[r²SCAN+rVV10 with HSE06 band edges] PbS (100) (Fm-3m) on LaCuOSe (100) (P4/nmm): ΔEv (PbS relative to LaCuOSe) = 0.416 eV, ΔEc (PbS relative to LaCuOSe) = -1.76 eV
[r²SCAN+rVV10 with HSE06 band edges] ZnP2 (001) (P43212) on BaS (100) (Fm-3m): ΔEv (ZnP2 relative to BaS) = 0.891 eV, ΔEc (ZnP2 relative to BaS) = -0.0497 eV
[r²SCAN+rVV10 with HSE06 band edges] SrO (100) (Fm-3m) on Li3As (0001) (P63/mmc): ΔEv (SrO relative to Li3As) = -2.63 eV, ΔEc (SrO relative to Li3As) = 1.06 eV
[r²SCAN+rVV10 with HSE06 band edges] MoSe2 (0001) (P63/mmc) on SnS2 (0001) (P-3m1): ΔEv (MoSe2 relative to SnS2) = 2.03 eV, ΔEc (MoSe2 relative to SnS2) = 1.15 eV
[r²SCAN+rVV10 with HSE06 band edges] CaTiO3 (010) (Pnma) on As2Te3 (001) (C2/m): ΔEv (CaTiO3 relative to As2Te3) = -2.18 eV, ΔEc (CaTiO3 relative to As2Te3) = 1.09 eV
[r²SCAN+rVV10 with HSE06 band edges] CaCrO4 (100) (I41/amd) on CsCuO (010) (Cmcm): ΔEv (CaCrO4 relative to CsCuO) = -2.89 eV, ΔEc (CaCrO4 relative to CsCuO) = -1.52 eV
[r²SCAN+rVV10 with HSE06 band edges] Sb2TeSe2 (0001) (R3m) on MoTe2 (0001) (P63/mmc): ΔEv (Sb2TeSe2 relative to MoTe2) = 0.0789 eV, ΔEc (Sb2TeSe2 relative to MoTe2) = -0.626 eV
[r²SCAN+rVV10 with HSE06 band edges] Pm-3m ScF3(110) on I41/amd TiO2(112): ΔEv (ScF3 relative to TiO2) = -2.31 eV, ΔEc (ScF3 relative to TiO2) = 2.89 eV
[r²SCAN+rVV10 with HSE06 band edges] AgGaSe2 (101) (I-42d) on AlWO4 (20-1) (C2/m): ΔEv (AgGaSe2 relative to AlWO4) = 1.62 eV, ΔEc (AgGaSe2 relative to AlWO4) = 0.676 eV
[r²SCAN+rVV10 with HSE06 band edges] GaAs (110) (F-43m) on CaSnO3 (10-14) (R-3): ΔEv (GaAs relative to CaSnO3) = 3.31 eV, ΔEc (GaAs relative to CaSnO3) = -0.187 eV
[r²SCAN+rVV10 with HSE06 band edges] ZrGeO4 (001) (I41/a) on BaSnF6 (01-12) (R-3): ΔEv (ZrGeO4 relative to BaSnF6) = 2.35 eV, ΔEc (ZrGeO4 relative to BaSnF6) = 0.423 eV
[r²SCAN+rVV10 with HSE06 band edges] SiGe (110) (F-43m) on Y2O3 (110) (Ia-3): ΔEv (SiGe relative to Y2O3) = 3.66 eV, ΔEc (SiGe relative to Y2O3) = -1.02 eV